First-principles data

When Si2H6* dissociation to 2 SiH3* on the Si-terminated (112) surface of tetragonal WSi2 with 18.5 W adatoms per nm² (simulation cell of 1.24 nm² in the surface plane) is calculated with harmonic transition-state theory on r2SCAN+rVV10//rev-vdW-DF2 (remark: the same calculation in rev-vdW-DF2 missed its lab check on clean surfaces' barriers; an adsorbed state may be short-lived; the layer is metastable; only an estimate, as no saddle converged; may be too fast, as any rise to the separated fragments isn't counted; a reactant or product has no intact minimum), the log10 of the backward rate constant in s⁻¹ (300 °C, per site at unit coverages) is -4.1. When the dissociation of SiH2Cl2* into SiHCl2* and H* on the Si-terminated Mo3Si(110) surface precovered with 8.9 Si atoms/nm² (simulation cell of 1.35 nm² in the surface plane) is calculated with harmonic transition-state theory on RPBE//rev-vdW-DF2, the log10 of the backward rate constant in s⁻¹ (300 °C, per site at unit coverages) is -0.7 and the log10 of the reaction probability per collision from the gas (300 °C) is -11.6. When H2O* → OH* + H* on acac-precovered Ir(211) (1.6 acac/nm²) (1.82 nm² cell, acac: acetylacetonate) is calculated with harmonic transition-state theory on RPBE//rev-vdW-DF2 (remark: the layer has a lower arrangement that the search missed; counts from the reactant's rearranged layer; the top may be too high, as its layer is in a higher form than the reactant's; the search may have missed a lower arrangement of the layer), the log10 of the backward rate constant in s⁻¹ (300 °C, per site at unit coverages) is 0.0. When the reaction Ru(C2H5)Cp(CO)* → Ru(C2H5)(CO)* + (Cp)* on Ru(10-11) is calculated with harmonic transition-state theory on RPBE//rev-vdW-DF2 (remark: only an estimate, as no saddle converged), the log10 of the backward rate constant in s⁻¹ (300 °C, per site at unit coverages) is 9.0. We ran harmonic transition-state theory on r2SCAN+rVV10//rev-vdW-DF2 on surface Al(CH3)3 splitting into Al(CH3)2 and CH3, all adsorbed, on Al/Ni-terminated NiAl(110) precovered with 3.2 CH2CHCH2 per nm² (simulation cell of 0.94 nm² in the surface plane) (remark: the same calculation in rev-vdW-DF2 missed its lab check on clean surfaces' barriers; the saddle has no imaginary mode on a rigid slab) and found that its log10 of the backward rate constant in s⁻¹ (300 °C, per site at unit coverages) is 6.6. We ran harmonic transition-state theory on r2SCAN+rVV10//rev-vdW-DF2 on the elementary step O2* → 2O* on Rh(211) with a Cl precoverage of 5.6 × 10¹⁴ atoms/cm² (simulation cell of 1.07 nm² in the surface plane) (remark: the same calculation in rev-vdW-DF2 missed its lab check on clean surfaces' barriers; the saddle is mainly another motion than the bond's breaking; the slab's lower magnetic state isn't used) and found that its log10 of the backward rate constant in s⁻¹ (300 °C, per site at unit coverages) is -5.3. When the dissociation step H2(a) → 2 H(a) over Mo(110) with an adlayer of 3.6 PF3 per nm² (simulation cell of 1.12 nm² in the surface plane) is calculated with harmonic transition-state theory on r2SCAN+rVV10//rev-vdW-DF2 (remark: the same calculation in rev-vdW-DF2 missed its lab check on clean surfaces' barriers), the log10 of the backward rate constant in s⁻¹ (300 °C, per site at unit coverages) is 3.3. When the elementary step SiH3N(C(CH3)(NCH3))(CH3)* → SiH3* + Me-amd* on Ni/Si-terminated NiSi(010), axis setting b < a < c (Me-amd: N,N'-dimethylacetamidinate) is calculated with harmonic transition-state theory on optB88-vdW//rev-vdW-DF2 (remark: the same calculation in rev-vdW-DF2 missed its lab check on barriers; a pose with a barely broken bond is lower; it probably has a faster way to split), the log10 of the backward rate constant in s⁻¹ (300 °C, per site at unit coverages) is 0.5. When the reaction step from Zn(C2H5)2* and WO2Cl2* to Zn(C2H5)2Cl* and WO2Cl* on the W(110) facet is calculated with harmonic transition-state theory on optB88-vdW//rev-vdW-DF2 (remark: the same calculation in rev-vdW-DF2 missed its lab check on barriers; a bond is so stretched that an adsorbate may be little more than its pieces; the path's real top is probably higher; only an estimate, as no saddle converged), the log10 of the backward rate constant in s⁻¹ (300 °C, per site at unit coverages) is 6.6. When the reaction CoCl2* + Si* → CoCl* + SiCl* on Co/Si-terminated CoSi(100) precovered with 13.7 Si per nm² (1.17 nm² cell) is calculated with harmonic transition-state theory on RPBE//rev-vdW-DF2 (remark: the surface itself rearranges; the layer rearranges into a higher form than its reference, and a lower one may exist; the barrier may be too high, as the path starts above the reactants' lowest state; a lower path, on which other bonds change too, may exist; the path may rise further; the barrier may be too low, as DFT didn't follow the whole path; only an estimate, as no saddle converged), the log10 of the backward rate constant in s⁻¹ (300 °C, per site at unit coverages) is -5.5. We ran harmonic transition-state theory on RPBE//rev-vdW-DF2 on the reaction SiH2Cl2* → SiH2Cl* + Cl* on Si-terminated CoSi2(111) precovered with 1.8 PF3 per nm² (1.12 nm² cell) and found that its log10 of the backward rate constant in s⁻¹ (300 °C, per site at unit coverages) is 1.5 and its log10 of the reaction probability per collision from the gas (300 °C, if the layer doesn't block it) is -14.0. When the reaction Ni(tmeda)(CH3)Cl* + H* → Ni(tmeda)Cl* + CH4* on Al-terminated Ni2Al3(10-11) (tmeda: tetramethylethylenediamine) is calculated with harmonic transition-state theory on RPBE//rev-vdW-DF2 (remark: the barrier may be far too high, as the path may not begin at the reactant's lowest pose; only an estimate, as no saddle converged; further bonds break past the saddle), the log10 of the backward rate constant in s⁻¹ (300 °C, per site at unit coverages) is -14.8. We ran harmonic transition-state theory on RPBE//rev-vdW-DF2 on the reaction NH3* + F* → NH2* + HF* on Pt(111) and found that its log10 of the backward rate constant in s⁻¹ (300 °C, per site at unit coverages) is 8.1.